Simulation summary

| crystal | space group | theory | result |
|---|---|---|---|
| monoclinic AlNS2Cl6 | P2_1/m, #11 | r2SCAN+rVV10 | first-neighbor distance r(N–S) 1.53 Å; first-neighbor distance r(S–Cl) 2.02 Å; first-neighbor distance r(Al–Cl) 2.13 Å |
| orthorhombic Co2O3F | Cmcm, #63 | r2SCAN+U | first-neighbor distance r(Co–O) 1.77 Å; first-neighbor distance r(Co–F) 1.90 Å |
| monoclinic AgZrGe2O7 | C2, #5 | r²SCAN | first-neighbor distance r(Ge–O) 1.73 Å; first-neighbor distance r(Zr–O) 2.00 Å; first-neighbor distance r(Ag–O) 2.20 Å |
| CsTl2AtF2 | P21/m | r2SCAN+rVV10 | first-neighbor distance r(Tl–F) 2.42 Å; first-neighbor distance r(Cs–F) 2.90 Å; first-neighbor distance r(Tl–At) 3.49 Å |
| tetragonal Mg2Rh5Si2Sb | P4/mbm, #127 | r²SCAN | first-neighbor distance r(Rh–Si) 2.36 Å; first-neighbor distance r(Mg–Si) 2.71 Å; first-neighbor distance r(Rh–Sb) 2.72 Å |
| monoclinic Tl5BrF4 | C2/m, #12 | r2SCAN+rVV10 | first-neighbor distance r(Tl–F) 2.46 Å; first-neighbor distance r(Tl–Br) 3.15 Å |
| tetragonal FeNi4Pt4 | I4/mmm, #139 | r²SCAN | shortest Ni–Ni distance 2.53 Å; first-neighbor distance r(Fe–Pt) 2.63 Å |
| Hf2PtAu6 | C2/m | r²SCAN | first-neighbor distance r(Hf–Pt) 2.78 Å; shortest Au–Au distance 2.79 Å; first-neighbor distance r(Hf–Au) 2.85 Å |
| rhombohedral Cs3NaCe3Te8 | R-3m, #166 | r2SCAN+rVV10 | first-neighbor distance r(Ce–Te) 3.06 Å; first-neighbor distance r(Na–Te) 3.26 Å; first-neighbor distance r(Cs–Te) 3.77 Å |
| Tl2HfI4Br2 | C2/m | r2SCAN+rVV10 | first-neighbor distance r(Hf–Br) 2.58 Å; first-neighbor distance r(Hf–I) 2.85 Å; first-neighbor distance r(Tl–Br) 3.39 Å |
| monoclinic Li3NiIn2O6 | C2/m, #12 | r2SCAN+U | first-neighbor distance r(Ni–O) 1.90 Å; first-neighbor distance r(Li–O) 2.07 Å; first-neighbor distance r(In–O) 2.15 Å |
| Pt2CuAl | P4/mmm | r²SCAN | first-neighbor distance r(Pt–Al) 2.64 Å; first-neighbor distance r(Pt–Cu) 2.64 Å |